{"formula": "a-HfO2 with a surface OH coverage of 6.7 per nm²", "case": "reaction [C6H13S]* + HfCl4 → Cl* + [C6H13S]HfCl3 at a full inhibitor layer of hexanethiol (bound by HexSH + OH* → C6H13S* + H2O; 4.2 per nm²), A = 1.19 nm² per cell", "xc": "optB88-vdW//r2SCAN+rVV10", "remark": "not checked against measurements; in the adsorbed product the ligand only bridges to the surface; one patch of a glass that a learned potential made; other bonds change too", "energy of the adsorbed products relative to the separated reactants [eV]": -0.59}
{"formula": "Bi-doped Ge (Fd-3m, 6.8×10²⁰ cm⁻³, 1.56 at.% substitutional Bi)", "case": "periodic array of neutral dopants, at the undoped r2SCAN lattice, conduction band edge taken at L", "xc": "r²SCAN", "remark": "not checked against measurements", "difference in Fermi level depth in the conduction band (with SOC minus without, undoped host, rigid bands, equal electron count) [eV]": 0.000}